- a shorted capacitor of polar (Pca21) Hf0.5Zr0.5O2 (001) between Si-ended CoSi2(001) electrodes, 8 cation planes thick, ordered alloy, fluorite-type CoSi2 strained to fit the film, abrupt single-domain model, polarization counted from cubic fluorite, with 1/2 O removed and 1/2 N added for each outermost cation at its top interface, polarized away from the top interface, at the interface that the polarization points away from: r2SCAN+rVV10 (remark: not checked against measurements; the electrode is strained by up to 5.1%) z(outermost O) − z(outermost cations) in the film (z pointing outward) 1.11 angstrom
- ferroelectric o-phase (Pca21) ZrO₂ (001) layer between two grounded W (110) contacts, 8 cation planes thick, bcc W strained to fit the film, abrupt single-domain model, polarization counted from cubic fluorite, with 1/2 H added for each outermost cation at its top interface, polarized toward the top interface, at the interface that the polarization points toward: r2SCAN+rVV10 (remark: not checked against measurements) z(outermost O) − z(outermost cations) in the film (z pointing outward) 0.92 angstrom
- polar o-phase (Pca21) Hf₀.₅Zr₀.₅O₂ (111) layer between two grounded Rh (111) contacts, 6 cation planes thick, ordered alloy, fcc Rh strained to fit the film, abrupt single-domain model, polarization counted from cubic fluorite, with 1/2 H added for each outermost cation at its top interface, polarized away from the top interface, at the interface that the polarization points away from: r2SCAN+rVV10 (remark: not checked against measurements) z(outermost O) − z(outermost cations) in the film (z pointing outward) 1.10 angstrom